## monoclinic HfO$_2$ [P2$_1$/c], interstitial Cu atom, net spin 1 μB at charge +2 and 0 μB at charge +1
HISS results
remark: the host also self-traps holes; such values missed their lab check
vertical emission energy if radiative (hole capture at charge +1): 0.94 eV
vertical photoionization energy (hole release from charge +2): 4.56 eV